amorphous indium-gallium oxide (1:5 In:Ga), O atom (bonded to 3 Ga; 3.58 Å from the defect) at interstitial H (charge +1; as a hydroxyl; nearest metals Ga at 2.4 Å, Ga at 2.5 Å, Ga at 2.9 Å, In at 3.0 Å and Ga at 3.1 Å) / LAK on r²SCAN geometries (remark: such values missed their lab check; a learned potential made the glass; includes a lasting rearrangement of the glass) / ¹⁷O quadrupole coupling C_Q (eQV_zz/h) 4.14 MHz
amorphous gallium-zinc oxide (5:1 Ga:Zn), O atom (bonded to 3 Ga; 3.77 Å from the defect) at interstitial H (charge -1; as a hydroxyl; nearest metals Ga at 2.5 Å, Ga at 2.8 Å, Ga at 2.8 Å, Ga at 2.8 Å and Zn at 3.2 Å) / DFT (r2SCAN) (remark: such values missed their lab check; a learned potential made the glass; metals trap two of the electrons) / ¹⁷O quadrupole coupling C_Q (eQV_zz/h) 5.37 MHz / asymmetry ηQ of the quadrupole coupling tensor 0.29
non-crystalline In–Ga–Zn oxide with [In]:[Ga]:[Zn] = 1:2:1, O atom (bonded to 3 In and 1 Ga; 3.98 Å from the defect) at an O vacancy with one H 3.9 Å away (charge -1; as H on metal; the missing O was bonded to 2 Ga and 1 Zn; the metals nearest to the vacant site are Ga at 1.3 Å, Ga at 2.1 Å, In at 2.1 Å, Ga at 3.3 Å and Ga at 3.4 Å) / HSE06 on r²SCAN geometries (remark: such values missed their lab check; a learned potential made the glass; metals trap two of the electrons, and in HSE06 such forms are almost never as stable as charge +1) / ¹⁷O quadrupole coupling C_Q (eQV_zz/h) 1.98 MHz
non-crystalline In–Ga–Zn oxide with [In]:[Ga]:[Zn] = 2:3:1, O atom (bonded to 1 In and 2 Ga at 1.84 to 2.18 Å), pristine structure from quench run 7 / DFT (r2SCAN) (remark: such values missed their lab check; a learned potential made the glass) / ¹⁷O quadrupole coupling C_Q (eQV_zz/h) 5.78 MHz / asymmetry ηQ of the quadrupole coupling tensor 0.25
non-crystalline In–Ga–Zn oxide with [In]:[Ga]:[Zn] = 3:2:1, O atom (bonded to 4 In; 3.17 Å from the defect) at interstitial H (charge -1; as H on metal; nearest metals In at 1.8 Å, In at 2.2 Å, Ga at 3.0 Å, Zn at 3.6 Å and In at 3.7 Å) / DFT (r2SCAN) (remark: such values missed their lab check; a learned potential made the glass; usually not the lowest form at this charge; includes a lasting rearrangement of the glass) / ¹⁷O quadrupole coupling C_Q (eQV_zz/h) -3.00 MHz / asymmetry ηQ of the quadrupole coupling tensor 0.60
amorphous In-Ga oxide (In:Ga = 3:1), O atom (bonded to 4 In at 2.08 to 2.25 Å), defect-free, quenched sample 5 / DFT (r2SCAN) (remark: such values missed their lab check; a learned potential made the glass; the sign means little, as η is near 1) / ¹⁷O quadrupole coupling C_Q (eQV_zz/h) 2.26 MHz / asymmetry ηQ of the quadrupole coupling tensor 0.95
amorphous In2O3, O atom (of a hydroxyl; neighbours In at 2.08 Å (which has 4 O), In at 2.31 Å (5 O); H at 0.968 Å; 0.97 Å from the defect) at interstitial H (charge -1; as a hydroxyl; nearest metals In at 2.7 Å, In at 2.8 Å, In at 2.9 Å, In at 3.2 Å and In at 3.7 Å) / DFT (r2SCAN) (remark: such values missed their lab check; a learned potential made the glass; metals trap two of the electrons, and in HSE06 such forms are almost never as stable as charge +1) / ¹⁷O quadrupole coupling C_Q (eQV_zz/h) -6.29 MHz / asymmetry ηQ of the quadrupole coupling tensor 0.58
amorphous In-Zn oxide (In:Zn = 1:3), O atom (bonded to 1 In and 3 Zn; 3.13 Å from the defect) at an O vacancy (charge 0; the missing O was bonded to 2 In and 1 Zn; nearest metals Zn at 1.2 Å, In at 1.9 Å, In at 2.1 Å, Zn at 3.2 Å and Zn at 3.4 Å) / DFT (r2SCAN) (remark: such values missed their lab check; a learned potential made the glass) / ¹⁷O quadrupole coupling C_Q (eQV_zz/h) 2.22 MHz / asymmetry ηQ of the quadrupole coupling tensor 0.67
InGaZnO₄ (amorphous, quench rate = 3 K/ps), O atom (bonded to 2 In and 1 Zn; 2.71 Å from the defect) at an O vacancy holding one H (charge -1; as H on metal; the missing O was bonded to 2 Ga and 2 Zn; nearest metals Ga at 1.6 Å, Zn at 1.7 Å, Zn at 2.0 Å, Ga at 2.5 Å and Zn at 3.4 Å) / LAK on r²SCAN geometries (remark: such values missed their lab check; a learned potential made the glass; it may ionize in a larger cell; metals trap two of the electrons, and in HSE06 such forms are almost never as stable as charge +1; the sign means little, as η is near 1) / ¹⁷O quadrupole coupling C_Q (eQV_zz/h) 4.29 MHz
non-crystalline In–Ga–Zn oxide with [In]:[Ga]:[Zn] = 5:1:6, O atom (bonded to 1 In, 1 Ga and 1 Zn; 3.77 Å from the defect) at an O vacancy holding one H (charge -1; as H on metal; the missing O was bonded to 2 In and 2 Zn; nearest metals Zn at 2.0 Å, In at 2.0 Å, Zn at 2.2 Å, In at 2.4 Å and Zn at 3.1 Å) / DFT (r2SCAN) (remark: such values missed their lab check; a learned potential made the glass; it may ionize in a larger cell; metals trap two of the electrons, and in HSE06 such forms are almost never as stable as charge +1) / ¹⁷O quadrupole coupling C_Q (eQV_zz/h) 5.03 MHz / asymmetry ηQ of the quadrupole coupling tensor 0.34
am-Ga₂O₃, O atom (bonded to 3 Ga; 3.57 Å from the defect) at interstitial H (charge +1; as a hydroxyl; nearest metals Ga at 2.3 Å, Ga at 2.4 Å, Ga at 2.7 Å, Ga at 2.7 Å and Ga at 3.0 Å) / HSE06 on r²SCAN geometries (remark: such values missed their lab check; a learned potential made the glass) / ¹⁷O quadrupole coupling C_Q (eQV_zz/h) 5.38 MHz
amorphous In-Ga oxide (In:Ga = 1:1), O atom (bonded to 1 In and 2 Ga; 3.24 Å from the defect) at an O vacancy (charge +2; the missing O was bonded to 1 In and 2 Ga; nearest metals Ga at 2.2 Å, Ga at 2.3 Å, In at 2.5 Å, Ga at 2.8 Å and Ga at 3.6 Å) / HSE06 on r²SCAN geometries (remark: such values missed their lab check; a learned potential made the glass) / ¹⁷O quadrupole coupling C_Q (eQV_zz/h) 5.26 MHz